r²SCAN+rVV10 with HSE06 band edges run on K₂AgAs₃Se₆ [P2₁/c], N replacing Se (NSe), 4e (0.22, 0.09, 0.92) finished: spectral width of the emission at room temperature (e⁻ capture, initial q = 0) = 0.22 eV